We ran GLLB-SC on 4H-zinc sulphide in P6$_{3}$mc and found that its conduction-band effective mass is 0.21 m₀. When ZnS (phase not stated) is measured, the electron mass is 0.28 m_e (at Γ).

When zinc-blende CdTe in F-43m (-1% biaxial strain in the (110) plane) is calculated with DFT (PBE), the calculated E$_{gap}$ is 0.73 eV. When unstrained CdTe (zincblende, F-43m) is measured, the band gap is 1.43 eV (298 K).

When NaInSe2 in R-3m is calculated with DFT (PBEsol), the calculated direct gap E$_{g}$,dir is 1.213 eV.

When rock-salt sodium fluoride (under biaxial strain of -0.5% in the (001) plane) is calculated with mBJ, the calculated E$_{gap}$ is 11.10 eV. When unstrained NaF (Fm-3m) is measured, the band gap is 11.5 eV.